Calculated properties

compound; space group; functional; R(450 nm) [%]; R(550 nm) [%]; R(633 nm) [%]; R(650 nm) [%]
PdPtCuGa; Pmmm; DFT-r2SCAN; 55; 60; 62; 63
Mg3Ni2Si4; C2/m; DFT-r2SCAN; 54; 48; 49; 49
Sr2Ag7Al12; P-6; DFT-r2SCAN; 68; 67; 64; 64
La8As3PSe4; R-3m; r2SCAN+rVV10; 28; 25; 16; 15
Mg3AgGa2; P4/mmm; DFT-r2SCAN; 72; 76; 86; 87
LaRh2Cu3; P6/mmm; DFT-r2SCAN; 58; 59; 66; 67
Ti3PtN; Imma; DFT-r2SCAN; 44; 48; 51; 51
Sc4In; I4/m; DFT-r2SCAN; 47; 57; 58; 57